Simulation summary

the gas-phase reaction Ir(hfac)(cod) + H2 → IrH(cod) + Hhfac, cod: 1,5-cyclooctadiene, hfac: hexafluoroacetylacetonato by r2SCAN-D4//PBE0-D3(BJ) (remark: not checked against measurements) -> molar enthalpy of reaction, Δ_rH_m, at 298 K 213.6 kJ mol⁻¹
homogeneous gas reaction GaF₃ + CH₃ → GaF₂ + CH₃F (abstraction route) by PW6B95-D3(BJ)//ωB97X-D3(BJ) -> H(products) − H(reactants) at 298 K 34.9 kJ mol⁻¹
gas-phase addition of Si₂H₆ to WO₂Cl₂ to form W(SiH₃O)₂Cl₂ by PBE0-D3(BJ)//ωB97X-D3(BJ) (remark: not checked against measurements; strong spin-orbit coupling is left out) -> H(products) − H(reactants) at 298 K -64.2 kJ mol⁻¹
homogeneous gas reaction TiBr₄ + SiCl₃ → TiBr₃ + SiBrCl₃ (abstraction route) by CCSD(T)//ωB97X-D3(BJ) (remark: the same calculation in ωB97M-V missed its lab check on transition metals' reaction enthalpies) -> H(products) − H(reactants) at 298 K -72.8 kJ mol⁻¹
gas-phase reaction RuF3 → RuF2 + F by optB88-vdW//PBE0-D3(BJ) (remark: not checked against measurements; spin-orbit coupling is treated only roughly) -> 298 K enthalpy of reaction 372.9 kJ mol⁻¹
gas-phase reaction Al(CH2CHCH2)Cl2 → Al(CH2CHCH)Cl + HCl by RPBE//PBE0-D3(BJ) (remark: not checked against measurements) -> 298 K enthalpy of reaction 212.2 kJ mol⁻¹
gas-phase reaction ZnCl2 → ZnCl + Cl by ωB97M-V//PBE0-D3(BJ) -> 298 K enthalpy of reaction 430.9 kJ mol⁻¹
gas-phase reaction BH3 → BH + H2 by ωB97M-V//PBE0-D3(BJ) (remark: not checked against measurements) -> molar enthalpy of reaction, Δ_rH_m, at 298 K 353.9 kJ mol⁻¹, ΔGr at 298 K and 1 bar 320 kJ mol⁻¹, ΔGr at 500 K and 1 bar 296 kJ mol⁻¹, ΔGr at 700 K and 1 bar 271 kJ mol⁻¹
the gas-phase ligand exchange WCl6 + Al(CH3)3 → W(CH3)Cl5 + Al(CH3)2Cl by CCSD(T)//ωB97X-D3(BJ) (remark: not checked against measurements) -> H(products) − H(reactants) at 298 K -67.6 kJ mol⁻¹
gas-phase reaction RhI3 + H2 → RhHI2 + HI by ωB97M(2)//PBE0-D3(BJ) (remark: not checked against measurements; a ground state's spin is unsure) -> molar enthalpy of reaction, Δ_rH_m, at 298 K 63.5 kJ mol⁻¹
the gas-phase addition MoO2I2 + NH3 → Mo(NH2O)(OH)I2 by r2SCAN-D4//ωB97X-D3(BJ) (remark: not checked against measurements) -> H(products) − H(reactants) at 298 K 212.7 kJ mol⁻¹
gas-phase reaction SiCl(CH3)3 + cyclo[OSiH2OSiH2OSiH2OSiH2] → Si(CH3)3(OSiH2OSiH2OSiH2OSiH2Cl), second reactant: a molecular model of a siloxane ring of four Si; surface modeled: silica by r2SCAN-D4//ωB97X-D3(BJ) (remark: not checked against measurements) -> H(products) − H(reactants) at 298 K -6.7 kJ mol⁻¹